DFT results

HgAs$_2$ (space group Pna2$_1$) | DFT (r2SCAN) | net moment: 0.00 μB/atom
Ti$_3$Al$_2$O (space group P4$_1$32) | DFT (r2SCAN) | net moment: 0.00 μB/atom
AgLaMgO$_6$Te (space group P2$_1$, #4) | DFT (r2SCAN) | net moment: 0.00 μB/atom
YIn$_5$As$_6$ (space group Cm) | DFT (r2SCAN) | net moment: 0.00 μB/atom
La$_2$Be$_3$B$_6$O$_{15}$ (space group Cc) | r2SCAN+rVV10 | net moment: 0.00 μB/atom
Y3InTe6 (space group Cmc21) | r2SCAN+rVV10 | net moment: 0.00 μB/atom
ScPtIn (space group P$\bar{6}$2m) | DFT (r2SCAN) | net moment: 0.00 μB/atom
ordered BeSe$_{0.8}$S$_{0.2}$ (space group I$\bar{4}$) | r2SCAN+rVV10 | net moment: 0.00 μB/atom
RuOs (space group Pmma) | DFT (r2SCAN) | net moment: 0.00 μB/atom
Ac$_2$Nb$_2$O$_7$ (space group Fd$\bar{3}$m) | DFT (r2SCAN) | net moment: 0.18 μB/atom
Cs$_5$GeSb$_2$As (space group Pnma) | hybrid DFT (HSE06) | net moment: 0.00 μB/atom
K2(CO2)(C2O4) (space group C2/c) | hybrid DFT (HSE06) | net moment: 0.00 μB/atom
Cs2Cd2Te3 (space group P212121) | r2SCAN+rVV10 | net moment: 0.00 μB/atom
BeSiS$_3$ (space group C222$_1$) | DFT (r2SCAN) | net moment: 0.00 μB/atom
Re$_2$Mn$_3$Be (space group Cmcm) | DFT (r2SCAN) | net moment: 0.00 μB/atom
CaRhIr (space group P4$_1$22) | DFT (r2SCAN) | net moment: 0.18 μB/atom
ZnPdO$_2$ (space group P4$_2$/mmc) | DFT (r2SCAN) | net moment: 0.00 μB/atom
Ta6AuIn (space group F4132) | DFT (r2SCAN) | net moment: 0.00 μB/atom
CaAlTiN3 (space group Cc) | DFT (PBEsol) | net moment: 0.00 μB/atom
PbV$_2$O$_6$ (space group C2/m) | r2SCANh | net moment: 0.00 μB/atom
Ti$_3$Mn$_2$Ni$_5$Sb$_5$ (space group Imm2) | DFT (r2SCAN) | net moment: 0.65 μB/atom
Sc$_3$HfN$_4$ (space group Cmmm) | DFT (PBEsol) | net moment: 0.00 μB/atom
MgVN2 (space group P2/c) | DFT (r2SCAN) | net moment: 0.00 μB/atom
Ti$_4$AlSiN$_2$ (space group P$\bar{6}$m2) | DFT (r2SCAN) | net moment: 0.00 μB/atom
CaIn$_4$Pb$_4$ (space group I4/mmm) | DFT (r2SCAN) | net moment: 0.00 μB/atom
LuSc$_3$Se$_4$ (space group Pm$\bar{3}$m) | DFT (r2SCAN) | net moment: 0.00 μB/atom
NaC$_4$ (space group C2/m) | r2SCAN+rVV10 | net moment: 0.00 μB/atom
Mo$_6$IrSi (space group Pm$\bar{3}$) | DFT (PBEsol) | net moment: 0.00 μB/atom
Os$_{15}$PtSi$_{16}$ (space group R3) | DFT (r2SCAN) | net moment: 0.00 μB/atom
Cu8H (space group P-3m1) | r2SCAN+rVV10 | net moment: 0.00 μB/atom
SrCaVMoO$_6$ (space group P2$_1$) | DFT (r2SCAN) | net moment: 0.00 μB/atom
K$_4$(O$_2$)Cl$_2$ (space group I4/mmm) | r2SCAN+rVV10 | net moment: 0.00 μB/atom